First-principles data

Within GGA-PBEsol, MgTiO(PO4)F (P212121) (compare: mixture) is found to have a volume in PBEsol of 10.72 Å³ per atom and a formation energy in PBEsol of -2.820 eV per atom.
triclinic BaAl<sub>2</sub>TeI<sub>6</sub> (P1) (compare: mixture) was studied in GGA-PBEsol, where its volume in PBEsol equals 42.11 Å³ per atom and its formation energy in PBEsol equals -0.936 eV per atom.